SrInN (space group P4/nmm, No. 129) was studied in PBEsol, where its electronic density of states near the Fermi level (within about 0.4 eV) equals 0.168 states/eV per atom.
Within HSE06, a Zn_In center in wolframite indium tantalate (doped with 25% zinc) (remark: doubtful: the k-mesh, or the interpolation on it, may be too coarse) is found to have a theoretical largest energy gap near the Fermi level of 4.883 eV and a theoretical energy gap between occupied and unoccupied states of 0.163 eV.